1. Nb₄Pt₃Rh (space group No. 123): DFT (r2SCAN) reflectance (λ = 450 nm) 57 %, reflectance (λ = 550 nm) 64 %, reflectance (λ = 633 nm) 64 %, reflectance (λ = 650 nm) 64 %
2. Mg2Pd3 (space group P4/mmm): DFT (r2SCAN) reflectance (λ = 450 nm) 55 %, reflectance (λ = 550 nm) 60 %, reflectance (λ = 633 nm) 63 %, reflectance (λ = 650 nm) 64 %
3. AgLa₂Ni (space group No. 123): DFT (r2SCAN) reflectance (λ = 450 nm) 45 %, reflectance (λ = 550 nm) 54 %, reflectance (λ = 633 nm) 53 %, reflectance (λ = 650 nm) 53 %
4. Ni2InGa (space group P63/mmc): DFT (r2SCAN) reflectance (λ = 450 nm) 42 %, reflectance (λ = 550 nm) 49 %, reflectance (λ = 633 nm) 47 %, reflectance (λ = 650 nm) 47 %
5. LaNbSn3 (space group P63/mmc): DFT (r2SCAN) reflectance (λ = 450 nm) 59 %, reflectance (λ = 550 nm) 56 %, reflectance (λ = 633 nm) 52 %, reflectance (λ = 650 nm) 53 %
6. ordered ZrFeIrGa₀.₅Al₀.₅ (space group No. 115): DFT (r2SCAN) reflectance (λ = 450 nm) 43 %, reflectance (λ = 550 nm) 41 %, reflectance (λ = 633 nm) 40 %, reflectance (λ = 650 nm) 40 %
7. Ni₉Zn₂Zr (space group No. 123): DFT (r2SCAN) reflectance (λ = 450 nm) 54 %, reflectance (λ = 550 nm) 64 %, reflectance (λ = 633 nm) 68 %, reflectance (λ = 650 nm) 69 %
8. CoCrMn₂ (space group No. 123): DFT (r2SCAN) reflectance (λ = 450 nm) 52 %, reflectance (λ = 550 nm) 50 %, reflectance (λ = 633 nm) 51 %, reflectance (λ = 650 nm) 51 %
9. Rh₂RuY₄ (space group No. 139): DFT (r2SCAN) reflectance (λ = 450 nm) 47 %, reflectance (λ = 550 nm) 44 %, reflectance (λ = 633 nm) 48 %, reflectance (λ = 650 nm) 50 %
10. Ba₂SrZn₉ (space group No. 166): DFT (r2SCAN) reflectance (λ = 450 nm) 60 %, reflectance (λ = 550 nm) 57 %, reflectance (λ = 633 nm) 56 %, reflectance (λ = 650 nm) 56 %
11. Sc₂Se₄Y (space group No. 63): DFT (r2SCAN) reflectance (λ = 450 nm) 29 %, reflectance (λ = 550 nm) 21 %, reflectance (λ = 633 nm) 18 %, reflectance (λ = 650 nm) 17 %
12. W3IrB3 (space group Cmcm): DFT (r2SCAN) reflectance (λ = 450 nm) 54 %, reflectance (λ = 550 nm) 61 %, reflectance (λ = 633 nm) 61 %, reflectance (λ = 650 nm) 61 %
13. TiAl3-type Pt₃V: DFT (r2SCAN) reflectance (λ = 450 nm) 64 %, reflectance (λ = 550 nm) 65 %, reflectance (λ = 633 nm) 61 %, reflectance (λ = 650 nm) 62 %
14. Al₉CaNi₂ (space group No. 191): DFT (r2SCAN) reflectance (λ = 450 nm) 65 %, reflectance (λ = 550 nm) 68 %, reflectance (λ = 633 nm) 63 %, reflectance (λ = 650 nm) 63 %
15. ScMnFeC2 (space group I-4m2): DFT (r2SCAN) reflectance (λ = 450 nm) 48 %, reflectance (λ = 550 nm) 50 %, reflectance (λ = 633 nm) 51 %, reflectance (λ = 650 nm) 52 %
16. MgAg6Zn8 (space group R-3): DFT (r2SCAN) reflectance (λ = 450 nm) 74 %, reflectance (λ = 550 nm) 73 %, reflectance (λ = 633 nm) 79 %, reflectance (λ = 650 nm) 80 %